First-principles data

Hf3Ta3GeSi2 [P-62m]
functional: PET-OMat-S (machine-learned potential)
remark: without LO-TO splitting
top zone-centre optical mode: 333 1/cm